{"compound": "amorphous Si3N4 surface carrying 4.3 × 10¹⁴ NH2/cm² and 4.3 × 10¹⁴ NH/cm²", "system": "band of the symmetric N-H stretch of NH2 bonded to Si (2 modes per cell) at the reacting site before the step N-H* + SiMe3(NMe2) → N-SiMe3* + HNMe2, 1.2 nm² supercell", "method": "GGA-PBEsol", "remark": "not checked against measurements; one small patch, and a learned potential made the glass; rough, from few k-points", "infrared intensity per cell, sum of the two in-plane polarizations [km/mol]": 9.1}
{"compound": "4-atom Sb nanocluster on a single-layer 1T-PtSe2 nanosheet", "system": "before reaction with the surface", "method": "GGA-PBEsol", "remark": "the same calculation in r2SCAN+rVV10 missed its lab check", "flat-lying to heaped or upright conversion energy [eV]": -1.35}
{"compound": "amorphous In-Ga-Zn-O (In:Ga:Zn = 1:3:2)", "system": "In atom (bonded to 4 O and 1 H; to 6 O without the defect; 1.91 Å from the defect) at interstitial H (charge -1; as H on metal; nearest metals Ga at 1.8 Å, In at 1.9 Å, Ga at 3.1 Å, Ga at 3.3 Å and Ga at 3.3 Å)", "method": "HSE06 on r2SCAN geometries", "remark": "such values missed their lab check, which had only other elements; a learned potential made the glass; usually not the lowest form at this charge; includes a lasting rearrangement of the glass", "quadrupole coupling constant C_Q of ¹¹⁵In [MHz]": -293}
{"compound": "coherent, periodic (111) multilayer of perovskite-phase BaTiO3 and CaTiO3", "system": "1+1 cation planes per period, relaxed, R3 (#146), axes of the pseudocubic cell with a ≤ b ≤ c", "method": "PBEsol on r2SCAN+rVV10 geometries", "remark": "this method missed its lab check", "optical dielectric constant along the a axis": 5.89, "ε∞ (E ∥ b)": 5.89, "ε∞ (E ∥ c)": 5.89}
{"compound": "a-SiO2 terminated by OSi(CH3)3 (2.1 nm⁻²) and OH (2.1 nm⁻²)", "system": "F atom (bonded to Mo; one of 6 alike) of intact adsorbed MoF6, surface coverage 0.69 nm⁻²", "method": "PBEsol ΔSCF on r2SCAN+rVV10 geometries", "remark": "its lab check passed, but had no case like this; one small patch, and a learned potential made the glass; the surface is metastable, as it has a lower form; at best metastable, as a reacted form is lower; less sure, as electrons probably drifted into a level that the hole pulls down", "F 1s BE (vs. E_vac of the adsorbate-free surface, one-point calibration to experiment) [eV]": 690.79}
{"compound": "product complex of the gas-phase protolysis Pt(MeCp)(CH3)3 + CH3CH2OH → Pt(CH3CH2O)(CH3)3 + MeCpH", "system": "singlet; MeCpH: 1-methylcyclopentadiene", "method": "ωB97X-D3(BJ)", "entropy change from the isolated reactants at 298 K and 1 bar [J/(mol K)]": -182.8, "Hirshfeld charge of the first reactant fragment [e]": 0.27}
{"compound": "oxygen vacancy near the a-SiO2/β-Ga2O3(-201) interface", "system": "d = 5.7 Å from interface 1 into a-SiO2, local coordination 2 × Si", "method": "r²SCAN", "remark": "one site in one model; not converged with the cell's size; the same calculation in HSE06 missed its lab check", "effective correlation energy U_eff at charge state +1 [eV]": -1.62}
{"compound": "ZnSe (F-43m) with Ga on 1.56% of the Zn sites (3.4×10²⁰ cm⁻³)", "system": "periodic array of neutral dopants, at the undoped r2SCAN lattice, no spin-orbit coupling", "method": "r²SCAN", "remark": "not checked against measurements", "energy shift on doping of the lowest component of the split conduction band minimum [eV]": -0.100, "spectral weight of the lowest level of the split conduction band edge [%]": 90, "ΔE of the second-lowest split CBM level (doped minus undoped) [eV]": 0.559, "fraction of conduction-band-edge spectral weight in the second lowest of the split levels [%]": 9}
{"compound": "reaction Hf(CH3O)(MeCp)2(CH3)* → Hf(cyclo[C(CH2)CHCHCHCH])(CH3O)(MeCp)(CH3)* + H* on Hf/N-terminated HfN(100)", "method": "RPBE//rev-vdW-DF2", "remark": "this method puts whole depositions too far uphill; an adsorbate's ring lies on the surface, and has nearly left its metal", "reaction energy at infinite separation of the adsorbed species [eV]": -0.70}
{"compound": "CN on Al-terminated D0₂₃-ZrAl3(110)", "method": "rev-vdW-DF2", "remark": "this method missed its lab check", "reaction energy to form it from the gases CH4, NH3 and H2 [eV]": 1.96}
{"compound": "dissociation of adsorbed SiH3CH3 into adsorbed SiH2CH3 and H on the Si-terminated (111) surface of C54-phase TiSi2 with 8.8 preadsorbed Si atoms per nm²", "system": "1.36 nm² surface supercell", "method": "optB88-vdW//rev-vdW-DF2", "remark": "the same calculation in rev-vdW-DF2 missed its lab check on clean surfaces' barriers; it binds differently on the clean surface; the clean surface's value is doubtful", "change in apparent activation energy relative to the clean surface, both measured from the gas phase [eV]": 0.96}
{"compound": "(2×1)-reconstructed Si0.5Ge0.5(100) surface with each dimer atom terminated by one hydrogen atom", "system": "etch step (*Si)Ge(OH)3 + H2O(g) + H2O(g) → *SiH + Ge(OH)4(g) + H2O(g) (H2O breaking the last Ge-Si back bond, with a second H2O as the proton's relay; once the site has reacted with 2 H2O), four-coordinate Ge site, Ge-O = 1.78/1.79/1.80 Å and Ge-Si = 2.39 Å in the initial state, 2.39 Å bond dissociates, 1.22 nm² periodic cell", "method": "HSE06-D3(BJ)//r2SCAN+rVV10", "remark": "r2SCAN+rVV10 missed its lab check on barriers; a lower path may exist; may include the relief of strain in an etched pit; one random arrangement of the alloy", "reverse barrier height measured from the adsorbed product state [eV]": 1.59}
{"compound": "bare m-HfO2(-111) surface", "system": "one impact of a neutral 50 eV Xe atom, normal incidence, aimed 0.1 Å from the highest Hf atom, on a line passing 1.69 Å from O at the top and 0.10 Å from Hf 0.9 Å below the top, slab at 0 K, depth measured below the host's highest atom, negative above it", "method": "r2SCAN molecular dynamics", "remark": "one trajectory, not a mean", "kinetic energy of the impinging particle at a simulation time of 45.4 fs [eV]": 0.62, "kinetic energy of the impinging particle at a simulation time of 81.2 fs [eV]": 3.06, "kinetic energy of the impinging particle at a simulation time of 110.9 fs [eV]": 3.30, "kinetic energy of the impinging particle at a simulation time of 139.2 fs [eV]": 3.37, "kinetic energy of the impinging particle at a simulation time of 167.8 fs [eV]": 3.36}
{"compound": "pristine (110) surface of rutile TiO2", "system": "ordered monolayer of the thiol C6H5F9S (R-SH → RS* + H*, R = 1H,1H,2H,2H-perfluorohexyl, H* on a surface anion), areal density 2.09 nm⁻², 2-molecule supercell", "method": "optB88-vdW on rev-vdW-DF2 geometries", "remark": "this kind of calculation missed its lab check; sensitive to the slab's thickness; such changes were mostly too negative", "change in work function after coating, taken as the vacuum-level step with band bending neglected [eV]": 0.11}
{"compound": "reaction Ni(dmap)2* → Ni(CH3N(CH3)CHCH(CH3)O)(dmap)* + H* on Ni/Si-terminated NiSi(111) precovered with 5.2 Cl per nm²", "system": "1.54 nm² cell, dmap: 1-dimethylamino-2-propoxide", "method": "rev-vdW-DF2", "remark": "the layer rearranges into a higher form than its reference, and a lower one may exist; the search may have missed a lower arrangement of the layer", "r(C···H) of the scissile bond in the transition structure [Å]": 1.87, "rigid-slab imaginary frequency at the first-order saddle point, given as a positive number [1/cm]": 236, "Bader charge on the adsorbate in the transition state (net) [e]": -1.38, "ZPE difference between transition state and initial state [eV]": -0.15}
{"compound": "clean Cu(100)", "system": "C atom (bonded to H, O and 2 C) of intact adsorbed iPrOH, surface coverage 0.99 nm⁻²", "method": "PBEsol ΔSCF on r2SCAN+rVV10 geometries", "C 1s core-level binding energy relative to EF (calibrated against one experimental peak) [eV]": 286.76}
{"compound": "individual Zn atom on the (110) surface of Ta", "system": "before reaction with the surface", "method": "GGA-PBEsol", "remark": "the same calculation in r2SCAN+rVV10 missed its lab check", "energy required to remove the adatom from the surface to vacuum as a free atom [eV]": 1.79}
{"compound": "clean Mo(110)", "system": "one impact of a neutral 5 eV F atom, incidence ⊥ surface, top-layer Mo 0.87 Å off the incident axis, another Mo 0.84 Å off it at depth 2.1 Å, slab T = 0 K, depth from the top host atom (+ below, − above)", "method": "r2SCAN molecular dynamics", "remark": "one trajectory, not a mean", "change in potential energy ΔU at t = 39.8 fs [eV]": -4.20, "change in potential energy ΔU at t = 47.3 fs [eV]": -3.70, "change in potential energy ΔU at t = 137.6 fs [eV]": -1.68, "change in potential energy ΔU at t = 261.5 fs [eV]": -1.44, "change in potential energy ΔU at t = 396.2 fs [eV]": -1.81, "change in potential energy ΔU at t = 596.7 fs [eV]": -2.24}
{"compound": "solid Ti2(dmae)4(C2H4O2)2 (C2H4O2 has SMILES [O-]CC[O-])", "system": "molecular crystal, space group P-1, 1 formula unit per primitive cell", "method": "r2SCAN+rVV10//rev-vdW-DF2", "remark": "the same calculation in rev-vdW-DF2 missed its lab check on differences between like compounds; melting and decomposition are ignored", "log10 of the 25 °C saturation vapor pressure in Pa": -8.9, "log10 of the 175 °C saturation vapor pressure in Pa": -0.5, "log10 of the 225 °C saturation vapor pressure in Pa": 1.1, "log10 of the 275 °C saturation vapor pressure in Pa": 2.5, "temperature giving 1 Torr saturation vapor pressure over the solid [K]": 535}
{"compound": "reaction HCOOH* → CHOH* + O* on Ru(10-15) precovered with 2.2 TMM per nm²", "system": "1.35 nm² cell, tmm: trimethylenemethane", "method": "harmonic transition-state theory on optB88-vdW//rev-vdW-DF2", "remark": "the same calculation in rev-vdW-DF2 missed its lab check on clean surfaces' barriers; the layer rearranges into a lower form than its reference; the layer has a lower arrangement that the search missed; counts from the reactant's rearranged layer; the search may have missed a lower arrangement of the layer", "log10 of the reverse reaction rate per site in s⁻¹ at unit coverages and 300 °C": -0.1}
{"compound": "near-interface N dangling bond with two Si back bonds for Si3N4 on polar-oriented GaN", "system": "1.8 Å into the amorphous Si3N4 from interface 2, the N face, (000-1), of GaN against Si3N4, total charge 0, reaction: N• + H2 → N-H + H", "method": "HSE", "remark": "one path at one site in one model; an end point may not be fully relaxed; not checked against measurements", "reaction energy ΔEr with non-interacting reactants and non-interacting products [eV]": -0.22}
{"compound": "amorphous In-Ga-Zn oxide (In:Ga:Zn = 1:3:6)", "system": "Zn atom (bonded to 4 O; 3.25 Å from the defect) at an O vacancy holding one H (charge +1; as H on metal; the missing O was bonded to 3 In and 1 Zn; nearest metals In at 2.2 Å, In at 2.5 Å, Zn at 2.5 Å, In at 2.5 Å and In at 3.0 Å)", "method": "r²SCAN", "remark": "such values missed their lab check; a learned potential made the glass", "C_Q(⁶⁷Zn) [MHz]": 20.6, "η (EFG)": 0.45}
{"compound": "α-calcium difluoride", "system": "potassium-for-calcium substitution (KCa), each chemical potential set to the energy per atom of the pure element", "method": "r2SCAN with HSE06 band edges", "remark": "not checked against measurements", "E_form (EF at midgap) [eV]": 4.33, "stable charge state q at midgap EF [e]": -1}
{"compound": "MgO", "space_group": "Fm-3m", "system": "S on O's site, charge +3, spin 1/2, about C1 symmetry, nucleus: O with 6 Mg at 2.07 to 2.14 Å, 5.51 Å from the atom with the most spin", "method": "PBEsol on HSE06 geometries", "remark": "this charge is never the stable one", "isotropic ¹⁷O hyperfine constant A_iso [MHz]": -1.19, "anisotropic part b of the ¹⁷O hyperfine interaction (A∥ = a_iso + 2b) [MHz]": -4.53, "¹⁷O CQ [MHz]": -0.65, "spin-up minus spin-down electron count in the atom's Voronoi cell [electrons]": 0.028}